Calculated properties

- tetragonal AgAu$_2$InSb$_2$ (P$\bar{4}$m2), neutral Au-site vacancy, supercell size: 24 atoms, reference: pure elements: GAM (remark: doubtful: it includes the strain energy of another functional's geometry) E$_{form}$ -0.30 eV